Computed values

[r2SCAN+rVV10] bare TiN(100), reaction MoO2Cl2 → MoO2Cl* + Cl* at a full inhibitor layer of benzaldehyde (bound by benzaldehyde → benzaldehyde*; 2.2 per nm²), 1.78 nm² cell (remark: not checked against measurements; its electronic state is in doubt; other bonds change too; the inhibitors move aside, over an unknown barrier): ΔE, separated reactants → adsorbed products = -3.68 eV
[ωB97M-V//r2SCAN+rVV10] amorphous HfO₂ surface with an OH density of 6.7 nm⁻², reaction O-H* + SiMe2(C2H4CF3)(NMe2) → O-SiMe2(C2H4CF3)* + HNMe2 (SiMe2(C2H4CF3)(NMe2) = (dimethylamino)dimethyl(3,3,3-trifluoropropyl)silane), 1.19 nm² of surface per supercell (remark: not checked against measurements; one patch of a glass that a learned potential made): overall reaction energy, separated reactants to separated products = -1.44 eV
[rev-vdW-DF2//r2SCAN+rVV10] bare Ru(0001), reaction RuO4 → RuO3* + O* at a full inhibitor layer of (dimethylamino)dimethyl(octyl)silane (bound by SiMe2(nOct)(NMe2) → SiC12H28N* + ½ H2; 1.9 per nm²), less one molecule per cell,, 1.57 nm² cell (remark: not checked against measurements; its electronic state is in doubt; the reference layer relaxed to a lower form): ΔE, separated reactants → adsorbed products = -5.09 eV
[rev-vdW-DF2//r2SCAN+rVV10] Cu (111), bare, reaction [C4H9S]* + TiI4 → I* + [C4H9S]TiI3 at a full inhibitor layer of butanethiol (bound by BuSH → C4H9S* + ½ H2; 6.1 per nm²), 1.48 nm² of surface per supercell (remark: not checked against measurements): ΔE, separated reactants → adsorbed products = -0.34 eV
[optB88-vdW//r2SCAN+rVV10] H–Si(110) (every top-layer Si singly H-terminated), reaction Si-H* + HfCp(NMe2)3 → Si-Hf(NMe2)3* + CpH (HfCp(NMe2)3 = (cyclopentadienyl)tris(dimethylamido)hafnium), 1.25 nm² of surface per supercell (remark: not checked against measurements; the gaseous product is hardly bound there): ΔE, separated reactants → adsorbed products = 1.22 eV
[ωB97M-V//r2SCAN+rVV10] β-Si3N4(0001) with 6.0 OH and 6.0 NH per nm², carrying the product of O-H* + RuCpEt(CO)2 → O-Ru(C5H5)(CO)2* + C2H6, reaction Ru(C5H5)(CO)2* + H2 → RuH(CO)2* + CpH, 1.50 nm² of surface per supercell (remark: not checked against measurements; the slab has a lower form): ΔE, separated reactants → adsorbed products = 0.25 eV, overall reaction energy, separated reactants to separated products = 1.67 eV, ΔE, separated reactants → separated products, annealed surface = 1.20 eV, byproduct desorption energy, E_des = 1.42 eV
[HSE06-D3(BJ)//r2SCAN+rVV10] amorphous SiO₂ surface with an OH density of 4.1 nm⁻², reaction O-H* + SiH2I2 → O-SiH2I* + HI at a full inhibitor layer of (dimethylamino)trimethylsilane (bound by SiMe3(NMe2) + H* → SiC3H9* + C2H7N; 2.8 per nm²), less one molecule per cell,, 1.45 nm² of surface per supercell (remark: not checked against measurements; one patch of a glass that a learned potential made; the slab has a lower form): ΔE, separated reactants → adsorbed products = -0.53 eV, overall reaction energy, separated reactants to separated products = -0.29 eV
[rev-vdW-DF2//r2SCAN+rVV10] W (110), bare, reaction SiH3(NSi2H6) → SiH3* + NSi2H6* at a full inhibitor layer of butanethiol (bound by BuSH → C4H9S* + ½ H2; 6.1 per nm²), less one molecule per cell,, 1.48 nm² of surface per supercell (remark: not checked against measurements; other bonds change too; the inhibitors move aside, over an unknown barrier; the reference layer relaxed to a lower form): ΔE, separated reactants → adsorbed products = -1.90 eV
[rev-vdW-DF2//r2SCAN+rVV10] Si0.5Ge0.5(100), with OH on each dimer's Si and H on its Ge, on alternate sides of the row, reaction Ge-H* + Ru(EtCp)2 → Ge-Ru(EtCp)* + EtCpH (Ru(EtCp)2 = bis(ethylcyclopentadienyl)ruthenium) at a full inhibitor layer of (dimethylamino)trimethylsilane (bound by SiMe3(NMe2) + H* → SiC3H9* + C2H7N; 3.3 per nm²), less one molecule per cell,, 1.22 nm² cell (remark: not checked against measurements; one random arrangement of the alloy): ΔE, separated reactants → adsorbed products = 1.26 eV
[HSE06-D3(BJ)//r2SCAN+rVV10] amorphous MoO3 with 4.1 OH per nm² (a model of molybdenum's native oxide), reaction Ru(cymene)(chd) → Ru(cymene)* + chd (Ru(cymene)(chd) = (1,3-cyclohexadiene)(p-cymene)ruthenium), 1.46 nm² cell (remark: not checked against measurements; one patch of a glass that a learned potential made): overall reaction energy, separated reactants to separated products = -0.34 eV
[optB88-vdW//r2SCAN+rVV10] Mo (110), bare, reaction [C6H12BO2]* + MoCl5 → Cl* + [C6H12BO2]MoCl4* at a full inhibitor layer of pinacolborane (bound by HBpin → BC6H12O2* + ½ H2; 2.6 per nm²), 1.54 nm² of surface per supercell (remark: not checked against measurements): ΔE, separated reactants → adsorbed products = -2.57 eV
[r2SCAN+rVV10] a-WO₃ with 4.1 OH/nm² (W native oxide model), reaction O-H* + Mo(PhEt)2 → O-Mo(PhEt)(PhEt·H)* (Mo(PhEt)2 = bis(ethylbenzene)molybdenum), 1.46 nm² of surface per supercell (remark: not checked against measurements; one patch of a glass that a learned potential made; the path runs on past a lower product): ΔE, separated reactants → adsorbed products = -1.17 eV